With a mean-field microkinetic model on RPBE//rev-vdW-DF2 (worse than guessing on published processes), we obtain for thermal HfSi ALD on Si-terminated HfSi(210) (b < c < a) using a HfI$_4$/Si$_3$H$_8$ pulse sequence (doses: 10 Pa for 2 s then 100 Pa for 10 s, with 5 s purges) (remark: this model missed its lab check; some by-products' volatility is assumed; no growth of HfSi; that may be false, as this functional puts deposition too far uphill) a net Hf growth per cycle (100 °C) of 0.00 atoms/nm², a net Si growth per cycle (100 °C) of 0.00 atoms/nm², a net Hf growth per cycle (200 °C) of 0.00 atoms/nm², a net Si growth per cycle (200 °C) of 0.00 atoms/nm², a net Hf growth per cycle (300 °C) of 0.00 atoms/nm² and a net Si growth per cycle (300 °C) of 0.00 atoms/nm².